- VCoPt2 (P4/mmm): r²SCAN G 126 GPa, modulus of elasticity in tension 318 GPa, ν 0.26, density 15.1 g/cm^3, hydrostatic bulk modulus 218 GPa, A$_U$ 0.57
- CuInO$_5$P (Pnma, orthorhombic): r²SCAN largest local spin moment inside an integration sphere 0.67 μB, energy change from the most favourable altermagnetic order to the most favourable competing order -0.4 meV per magnetic atom
- La$_2$MoO$_{12}$Te$_3$ (Pnma, orthorhombic): r²SCAN energy above hull (E$_{hull}$) 0.0 meV atom⁻¹, cohesive energy per atom 5.20 eV/atom, density 5.35 g/cm^3, formation energy with SOC -2.169 eV/atom
- CuZn$_3$Zr$_2$ (Pmm2, orthorhombic): r²SCAN d$_{NN}$(Cu–Zn) 2.46 Å, shortest Zn–Zn distance 2.46 Å, d$_{NN}$(Zr–Cu) 2.87 Å, d$_{NN}$(Zr–Zn) 2.87 Å